DFT results

According to DFT (r2SCAN), In3Mg2Sr (#63) has a lightness (L*) of 87, an a* value of -1, a b* (CIELAB color) of 0.00 and a metric chroma C*ab of 1. At the DFT (r2SCAN) level, Pt4CaBa (#216) shows a lightness (L*) of 83, an a* value of -6, a b* (CIELAB color) of 20 and a metric chroma C*ab of 20. According to DFT (r2SCAN), Au2Cu2Si (#42) has a lightness (L*) of 82, an a* value of -2, a b* (CIELAB color) of 3 and a metric chroma C*ab of 4. At the DFT (r2SCAN) level, ZnAu2Ba (#62) shows a lightness (L*) of 78, an a* value of 4, a b* (CIELAB color) of 0.00 and a metric chroma C*ab of 4. According to DFT (r2SCAN), InZnCuRh (#216) has a lightness (L*) of 76, an a* value of -2, a b* (CIELAB color) of 21 and a metric chroma C*ab of 21. At the DFT (r2SCAN) level, CuPtCa4 (#15) shows a lightness (L*) of 86, an a* value of -5, a b* (CIELAB color) of 16 and a metric chroma C*ab of 17. At the DFT (r2SCAN) level, Mn2YCP (#63) shows a lightness (L*) of 74, an a* value of 0.00, a b* (CIELAB color) of 4 and a metric chroma C*ab of 4. At the DFT (r2SCAN) level, Ga7PdSr2 (#115) shows a lightness (L*) of 82, an a* value of -3, a b* (CIELAB color) of 1 and a metric chroma C*ab of 3. According to DFT (r2SCAN), Ag8Ca (#139) has a lightness (L*) of 93, an a* value of 0.00, a b* (CIELAB color) of 2 and a metric chroma C*ab of 2. At the DFT (r2SCAN) level, Sc3Al4 (Immm) shows a lightness (L*) of 78, an a* value of -2, a b* (CIELAB color) of 7 and a metric chroma C*ab of 7. At the DFT (r2SCAN) level, Ga2Ru2Y2C (#12) shows a lightness (L*) of 76, an a* value of 0.00, a b* (CIELAB color) of 3 and a metric chroma C*ab of 3. According to DFT (r2SCAN), SrCaIr2N2 (P-4m2) has a lightness (L*) of 72, an a* value of 17, a b* (CIELAB color) of -6 and a metric chroma C*ab of 18. According to DFT (r2SCAN), Zr2RhZn (Amm2) has a lightness (L*) of 79, an a* value of 1, a b* (CIELAB color) of 7 and a metric chroma C*ab of 7. At the DFT (r2SCAN) level, Mo2W3V2 (#12) shows a lightness (L*) of 80, an a* value of 1, a b* (CIELAB color) of 0.00 and a metric chroma C*ab of 2. At the DFT (r2SCAN) level, Cu2Co3Ho (#191) shows a lightness (L*) of 80, an a* value of 0.00, a b* (CIELAB color) of 2 and a metric chroma C*ab of 2. According to DFT (r2SCAN), Al9Ir3Hf2 (#63) has a lightness (L*) of 78, an a* value of 1, a b* (CIELAB color) of 3 and a metric chroma C*ab of 3.